Computed values

crystal & space group & system & method & result \\
\hline
Ba$_{2}$InReO$_{6}$ & Fm$\bar{3}$m, cubic & substitutional thallium impurity at the indium site, 1 in every 4 substituted & DFT-PBEsol & density of states within about 0.4 eV of the Fermi level 0.341 states/eV per atom; spin polarisation near the Fermi level 45.89 %; net spin moment of the cell 5.998 μB; largest spin moment on one atom 1.340 μB \\
V4Co3Pd3 & Pm & - & AM05 & density of states within about 0.4 eV of the Fermi level 1.309 states/eV per atom; spin polarisation near the Fermi level 0.12 %; largest spin moment on one atom 0.055 μB \\
Ca$_{2}$Pd$_{3}$Bi & R$\bar{3}$m, rhombohedral & substitutional strontium impurity at the calcium site, 6.25% Sr doping & DFT-r2SCAN & density of states within about 0.4 eV of the Fermi level 0.437 states/eV per atom \\
Ti$_{3}$Al & I4/mmm, tetragonal & neutral boron interstitial, simulation box of 36 atoms & DFT-r2SCAN & density of states within about 0.4 eV of the Fermi level 0.960 states/eV per atom \\